Calculated properties

According to RPBE on rescaled r2SCAN geometries, Br bound to the N vacancy in dititanium nitride in P4$_2$/mnm (remark: not checked against measurements) has a log10 of the vacancies per host atom needed to trap half of the Br (100 °C) of -23.9, a log10 of the vacancies per host atom needed to trap half of the Br (400 °C) of -13.0 and a log10 of the vacancies per host atom needed to trap half of the Br (800 °C) of -7.9.